Calculations on HfZnN2 in I-42d (under biaxial strain of +1.6% in the (001) plane) with hybrid DFT (HSE06) yield a calculated minimum direct band gap of 3.914 eV.
Calculations on Ag2MgSiSe4 in I-42m (-1.5% [001] uniaxial strain) with rev-vdW-DF2 yield a calculated minimum direct band gap of 0.736 eV.
With TASK, we obtain for Sn2CdPb2S5 in R-3m (under biaxial strain of -1.5% in the (0001) plane) a calculated minimum direct band gap of 1.148 eV.
Calculations on Sn2OFBr in Cmme (sheared by +1.8% between the [010] and [001] axes) with DFT (r2SCAN) yield a calculated minimum direct band gap of 2.239 eV.
Calculations on SnPb3S4 in R-3m (under biaxial strain of -1.2% in the (0001) plane) with HISS yield a calculated minimum direct band gap of 0.569 eV, a ΔE vs. the undeformed cell of 2.182 meV/atom and a mean in-plane stress σ∥ (positive = tensile) of -1.140 GPa.
Calculations on BaAl2ZrO6 in P-3m1 with DFT (r2SCAN) yield a calculated minimum direct band gap of 2.820 eV.
With DFT (PBEsol), we obtain for AuKRbP in P21/m a calculated minimum direct band gap of 0.798 eV.
With hybrid DFT (HSE06), we obtain for ZrCdRb2O4 in I-4 (constrained to the K2CdZrO4 lattice) (remark: doubtful: it relaxed to a cell whose proportions differ from the given one's by over 8%) a calculated minimum direct band gap of 4.641 eV.
Calculations on BiAlO3 in P4mm with mBEEF yield a calculated minimum direct band gap of 2.929 eV.
Calculations on C (carbon) in Fd-3m (under biaxial strain of +3% in the (110) plane) with WC yield a calculated minimum direct band gap of 4.803 eV. Experimentally, unstrained C (diamond, Fd-3m) has a smallest direct gap of 7.3 eV (298 K).
Calculations on Al4BP5 in I-4m2 with DFT (PBEsol) yield a calculated minimum direct band gap of 0.872 eV.
With RS-DDH, we obtain for ZrSnSSe3 in P3m1 (at 2 GPa) a calculated minimum direct band gap of 1.574 eV.